ZrW<sub>2</sub>Se<sub>4</sub>Te<sub>2</sub> in P3m1, no. 156 | HSE06 (remark: doubtful: it includes the strain energy of another functional's geometry) | energy of formation: -0.59 eV per atom
ZrMn<sub>2</sub>Pd<sub>9</sub> in P4/mmm, no. 123, uniaxially strained by +2.4% along [100], zero transverse strain | PBEsol | mean distance to the nearest neighbour: 2.738 Å | shortest distance from Pd to its first shell of neighbours: 2.700 Å | longest distance from Pd to its first shell of neighbours: 2.822 Å
Hf<sub>2</sub>BAs in Cmcm, no. 63 | LDA | density of states within about 0.2 eV of the Fermi level: 0.352 states/eV per atom
Nb<sub>3</sub>Mo<sub>3</sub>Ni<sub>2</sub> in P4mm, no. 99 | WC | density of states within about 0.2 eV of the Fermi level: 0.956 states/eV per atom
SnGe3Se3Te in Pm, -1.2% biaxial strain in the (001) plane | r2SCAN | mean electron mass: 0.23 electron masses
BaSrScTiO<sub>6</sub> in F-43m, no. 216 | MS-B86bl | energy of formation: -2.91 eV per atom
AuAgCu<sub>6</sub>In<sub>4</sub> in P3m1, no. 156 | r2SCAN | energy of formation: 0.04 eV per atom
TiCuB in R-3m | PBEsol | density of states within about 0.2 eV of the Fermi level: 0.530 states/eV per atom | energy relative to the P-3m1 structure: 14.59 meV/atom
Rb<sub>2</sub>Sn<sub>2</sub>O<sub>3</sub> in R-3m, no. 166, +1.2% shear deformation between [1-100] and [0001] | PBEsol | mean distance to the nearest neighbour: 2.337 Å | shortest distance from O to its first shell of neighbours: 2.055 Å | longest distance from O to its first shell of neighbours: 2.057 Å
VTaNbN3 in P3m1, at 3 GPa | PBEsol | volume: 9.8 Å³ per atom
CoBiO<sub>3</sub> in Pm-3m, no. 221 | r2SCAN | largest spin moment on one atom: 0.000 μB | density of states within about 0.2 eV of the Fermi level: 0.169 states/eV per atom [experiment: CoBiO3 (tetragonal, P4mm): ordered moment = 2.93 μB (for Co, 300 K)]
Rh<sub>2</sub>Ni<sub>3</sub> in Immm, no. 71, +1.5% biaxial (001) strain at constant perpendicular cell length | PBEsol | spin polarisation near the Fermi level: -6.89 % | mean in-plane stress, positive in tension: 6.994 GPa